Computed values

| compound | symmetry | case | theory | remark | result |
|---|---|---|---|---|---|
| germanium (Ge) | - | arsenic–vacancy pair (E center) (As_Ge–Vac_Ge), lowest formation energy configuration for each q | DD-r²SCAN | - | min eig(P_ij), elastic dipole tensor, q = -2, E_F − E_VBM = 0 (positive for expansion) -13.7 eV; middle of the three eigenvalues of the elastic dipole P, charge state q = -2, Fermi level pinned at the VBM, P > 0 for expansion -5.2 eV; largest principal value of the elastic dipole tensor in charge state -2 with the Fermi level at the VBM (positive for lattice expansion) -3.2 eV |
| rutile germanium dioxide | - | platinum in an interstitial position, ground-state configuration along the migration path | PBEsol | not checked against measurements | min eig(P_ij), elastic dipole tensor, q = +2, E_F − E_VBM = 0 (positive for expansion) 29.7 eV; middle of the three eigenvalues of the elastic dipole P, charge state q = +2, Fermi level pinned at the VBM, P > 0 for expansion 33.4 eV; largest principal value of the elastic dipole tensor in charge state +2 with the Fermi level at the VBM (positive for lattice expansion) 43.3 eV |
| alpha-alumina | - | iron in an interstitial position, lowest formation energy configuration for each q | r2SCAN | the spin is unsure; not checked against measurements | min eig(P_ij), elastic dipole tensor, q = +2, E_F − E_VBM = 0 (positive for expansion) 7.0 eV; middle of the three eigenvalues of the elastic dipole P, charge state q = +2, Fermi level pinned at the VBM, P > 0 for expansion 7.0 eV; largest principal value of the elastic dipole tensor in charge state +2 with the Fermi level at the VBM (positive for lattice expansion) 34.6 eV |
| 4H-SiC | P63mc | P on C's site next to vanadium (V, which isn't a vacancy) on Si's site, in its lowest form at each charge | DD-r²SCAN | not checked against measurements | algebraically smallest eigenvalue of P_ij, the elastic dipole tensor, in the 0 charge state (positive if the crystal expands) 13.4 eV; intermediate principal elastic dipole component, charge 0 (sign convention: positive = expansive) 26.9 eV; highest principal component of the elastic dipole tensor, P_max (charge state 0, positive for expansion of the host) 26.9 eV |
| quartz (silica) | No. 154 | aluminum-boron pair (Al_Si–B_Si), lowest formation energy configuration for each q | HSE06 | the pair may not be bound; not checked against measurements | min eig(P_ij), elastic dipole tensor, q = -2, E_F − E_VBM = 0 (positive for expansion) -3.2 eV; middle of the three eigenvalues of the elastic dipole P, charge state q = -2, Fermi level pinned at the VBM, P > 0 for expansion -2.2 eV; largest principal value of the elastic dipole tensor in charge state -2 with the Fermi level at the VBM (positive for lattice expansion) 2.2 eV |
| aluminum nitride (AlN) | - | scandium-silicon pair (Sc_Al–Si_Al), lowest formation energy configuration for each q | HSE06 | not checked against measurements | min eig(P_ij), elastic dipole tensor, q = -1, E_F − E_VBM = 0 (positive for expansion) 5.7 eV; middle of the three eigenvalues of the elastic dipole P, charge state q = -1, Fermi level pinned at the VBM, P > 0 for expansion 12.9 eV; largest principal value of the elastic dipole tensor in charge state -1 with the Fermi level at the VBM (positive for lattice expansion) 16.5 eV |
| β-gallium oxide | - | magnesium-sulfur pair (Mg_Ga–S_O), lowest formation energy configuration for each q | DD-r²SCAN | not checked against measurements | min eig(P_ij), elastic dipole tensor, q = +3, E_F − E_VBM = 0 (positive for expansion) 11.9 eV; middle of the three eigenvalues of the elastic dipole P, charge state q = +3, Fermi level pinned at the VBM, P > 0 for expansion 18.6 eV; largest principal value of the elastic dipole tensor in charge state +3 with the Fermi level at the VBM (positive for lattice expansion) 35.9 eV |
| monoclinic hafnium oxide | No. 14 | sulfur-tantalum pair (S_O–Ta_Hf), lowest formation energy configuration for each q | r2SCAN | the supercell may bias an open shell's anisotropy; not checked against measurements | min eig(P_ij), elastic dipole tensor, q = -1, E_F − E_VBM = 0 (positive for expansion) -1.2 eV; middle of the three eigenvalues of the elastic dipole P, charge state q = -1, Fermi level pinned at the VBM, P > 0 for expansion 8.4 eV; largest principal value of the elastic dipole tensor in charge state -1 with the Fermi level at the VBM (positive for lattice expansion) 20.9 eV |
| CuAu-type InGaAs₂ | - | nickel-for-gallium substitution, ordered phase of the alloy, minimum-energy defect configuration at each q | HSE06 | not checked against measurements | min eig(P_ij), elastic dipole tensor, q = -1, E_F − E_VBM = 0 (positive for expansion) -4.1 eV; middle of the three eigenvalues of the elastic dipole P, charge state q = -1, Fermi level pinned at the VBM, P > 0 for expansion -1.8 eV; largest principal value of the elastic dipole tensor in charge state -1 with the Fermi level at the VBM (positive for lattice expansion) 0.0 eV |
| baddeleyite (zirconia) | - | strontium-tantalum pair (Sr_Zr–Ta_Zr), lowest formation energy configuration for each q | DD-r²SCAN | the supercell may bias an open shell's anisotropy; not checked against measurements | min eig(P_ij), elastic dipole tensor, q = -2, E_F − E_VBM = 0 (positive for expansion) 7.8 eV; middle of the three eigenvalues of the elastic dipole P, charge state q = -2, Fermi level pinned at the VBM, P > 0 for expansion 13.5 eV; largest principal value of the elastic dipole tensor in charge state -2 with the Fermi level at the VBM (positive for lattice expansion) 21.7 eV |
| hafnium silicate (HfSiO₄) | No. 141 | sulfur-vacancy pair (S_O–Vac_O), ground-state configuration along the migration path | PBEsol | not checked against measurements | algebraically smallest eigenvalue of P_ij, the elastic dipole tensor, in the 0 charge state (positive if the crystal expands) 0.2 eV; intermediate principal elastic dipole component, charge 0 (sign convention: positive = expansive) 5.3 eV; highest principal component of the elastic dipole tensor, P_max (charge state 0, positive for expansion of the host) 21.5 eV |
| C-type yttrium oxide | - | zirconium-vacancy pair (Zr_Y–Vac_O), lowest formation energy configuration for each q | HSEsol | the spin is unsure; not checked against measurements | min eig(P_ij), elastic dipole tensor, q = -1, E_F − E_VBM = 0 (positive for expansion) -3.0 eV; middle of the three eigenvalues of the elastic dipole P, charge state q = -1, Fermi level pinned at the VBM, P > 0 for expansion 0.9 eV; largest principal value of the elastic dipole tensor in charge state -1 with the Fermi level at the VBM (positive for lattice expansion) 2.8 eV |
| sinoite (disilicon dinitride oxide) | - | carbon-carbon pair (C_N–C_N), lowest formation energy configuration for each q | HSE06 | the supercell may bias an open shell's anisotropy; not checked against measurements | algebraically smallest eigenvalue of P_ij, the elastic dipole tensor, in the 0 charge state (positive if the crystal expands) 5.7 eV; intermediate principal elastic dipole component, charge 0 (sign convention: positive = expansive) 7.6 eV; highest principal component of the elastic dipole tensor, P_max (charge state 0, positive for expansion of the host) 12.5 eV |
| beta-Si3N4 | P63/m | B on Si's site next to Ge on Si's site, in its lowest form at each charge | DD-r²SCAN | the supercell may bias an open shell's anisotropy; not checked against measurements | algebraically smallest eigenvalue of P_ij, the elastic dipole tensor, in the 0 charge state (positive if the crystal expands) -9.0 eV; intermediate principal elastic dipole component, charge 0 (sign convention: positive = expansive) -3.0 eV; highest principal component of the elastic dipole tensor, P_max (charge state 0, positive for expansion of the host) -1.2 eV |
| HfZrO4 | Pc | La on Zr's site next to N on O's site, an ordered alloy, in its lowest form at each charge | DD-r²SCAN | not checked against measurements | min eig(P_ij), elastic dipole tensor, q = +2, E_F − E_VBM = 0 (positive for expansion) 18.8 eV; middle of the three eigenvalues of the elastic dipole P, charge state q = +2, Fermi level pinned at the VBM, P > 0 for expansion 24.6 eV; largest principal value of the elastic dipole tensor in charge state +2 with the Fermi level at the VBM (positive for lattice expansion) 33.0 eV |
| gallium arsenide (GaAs) | - | gallium-nitrogen pair (Ga_As–N_As), lowest formation energy configuration for each q | DD-r²SCAN | the spin is unsure | algebraically smallest eigenvalue of P_ij, the elastic dipole tensor, in the 0 charge state (positive if the crystal expands) -13.5 eV; intermediate principal elastic dipole component, charge 0 (sign convention: positive = expansive) -12.5 eV; highest principal component of the elastic dipole tensor, P_max (charge state 0, positive for expansion of the host) -8.5 eV |
| zinc oxide (ZnO) | - | bromine in an interstitial position, ground-state configuration along the migration path | r2SCAN | a rival form or path lies close; not checked against measurements | min eig(P_ij), elastic dipole tensor, q = -1, E_F − E_VBM = 0 (positive for expansion) 20.6 eV; middle of the three eigenvalues of the elastic dipole P, charge state q = -1, Fermi level pinned at the VBM, P > 0 for expansion 21.0 eV; largest principal value of the elastic dipole tensor in charge state -1 with the Fermi level at the VBM (positive for lattice expansion) 24.4 eV |
| rock-salt TaC | Fm-3m | Au on Ta's site next to a vacancy of Ta, in the lowest form on its migration path | RPBE | a rival form or path lies close; not checked against measurements | algebraically smallest eigenvalue of P_ij, the elastic dipole tensor (positive if the crystal expands) 6.0 eV; second-largest principal component of the elastic dipole tensor (positive if the defect expands the lattice) 8.3 eV; highest principal component of the elastic dipole tensor, P_max (positive for expansion of the host) 19.3 eV |
| wurtzite GaN | P63mc | Be on Ga's site next to interstitial H, in its lowest form at each charge | r2SCAN | not checked against measurements | algebraically smallest eigenvalue of P_ij, the elastic dipole tensor, in the 0 charge state (positive if the crystal expands) -5.6 eV; intermediate principal elastic dipole component, charge 0 (sign convention: positive = expansive) -5.6 eV; highest principal component of the elastic dipole tensor, P_max (charge state 0, positive for expansion of the host) 4.7 eV |
| diamond cubic Si | Fd-3m | Bi on Si's site next to interstitial C, in its lowest form at each charge | r2SCAN | - | min eig(P_ij), elastic dipole tensor, q = +1, E_F − E_VBM = 0 (positive for expansion) 5.9 eV; middle of the three eigenvalues of the elastic dipole P, charge state q = +1, Fermi level pinned at the VBM, P > 0 for expansion 13.8 eV; largest principal value of the elastic dipole tensor in charge state +1 with the Fermi level at the VBM (positive for lattice expansion) 25.2 eV |
| α-beryllium oxide | - | boron-lithium pair (B_Be–Li_Be), lowest formation energy configuration for each q | r2SCAN | the pair may not be bound; not checked against measurements | min eig(P_ij), elastic dipole tensor, q = -2, E_F − E_VBM = 0 (positive for expansion) 3.7 eV; middle of the three eigenvalues of the elastic dipole P, charge state q = -2, Fermi level pinned at the VBM, P > 0 for expansion 16.2 eV; largest principal value of the elastic dipole tensor in charge state -2 with the Fermi level at the VBM (positive for lattice expansion) 27.3 eV |
| C-type scandium oxide | - | nitrogen-vacancy pair (N_O–Vac_O), lowest formation energy configuration for each q | DD-r²SCAN | the supercell may bias an open shell's anisotropy; not checked against measurements | algebraically smallest eigenvalue of P_ij, the elastic dipole tensor, in the 0 charge state (positive if the crystal expands) 1.8 eV; intermediate principal elastic dipole component, charge 0 (sign convention: positive = expansive) 3.0 eV; highest principal component of the elastic dipole tensor, P_max (charge state 0, positive for expansion of the host) 5.0 eV |
| BN | F-43m | Si on B's site next to a vacancy of N, in its lowest form at each charge | r2SCAN | not checked against measurements | algebraically smallest eigenvalue of P_ij, the elastic dipole tensor, in the 0 charge state (positive if the crystal expands) -13.1 eV; intermediate principal elastic dipole component, charge 0 (sign convention: positive = expansive) 18.4 eV; highest principal component of the elastic dipole tensor, P_max (charge state 0, positive for expansion of the host) 18.4 eV |
| zinc-blende InP | F-43m | C on P's site next to Sn on In's site, in its lowest form at each charge | DD-r²SCAN | - | algebraically smallest eigenvalue of P_ij, the elastic dipole tensor, in the 0 charge state (positive if the crystal expands) -10.5 eV; intermediate principal elastic dipole component, charge 0 (sign convention: positive = expansive) -9.9 eV; highest principal component of the elastic dipole tensor, P_max (charge state 0, positive for expansion of the host) -9.9 eV |